DFT results

We ran r²SCAN+rVV10 on vacant O site near the junction of HfO2 with the (001) surface of Si (2.7 Å into the amorphous HfO2 from interface 1, the upper (001) face of Si against HfO2, total charge 0, reaction: the O vacancy + H2 → 2 H on its cations) (remark: one path at one site in one model; the H2 is bound to the site; not checked against measurements) and found that its energy of the final state with respect to the neutral site plus free H2 is -1.60 eV.